First-principles data

compound	system	functional	remark	length of the F–C bond [Å]	Δz above the uppermost heavy atom of the adsorbate-free surface [Å]
HfO2(-111) (monoclinic, hydroxylated, 2.3 terminal OH nm⁻² + 2.3 bridging OH nm⁻²)	F atom (bonded to C) of intact adsorbed CF2, adsorbate coverage of 0.76 per nm²	r2SCAN+rVV10	at best metastable, as a reacted form is lower; a bond of the surface opens	1.36	1.0
Si(100)-(2×1) slab with one NH2 at the same end of every dimer in a row and one H at the opposite end	F atom (in C5H2F6O2; bonded to C; one of 6 alike) of reacted hexafluoroacetylacetone (enol) (inserted into a surface Si-Si bond), adsorbate coverage of 0.85 per nm²	r2SCAN+rVV10	other products may be lower	1.34	2.1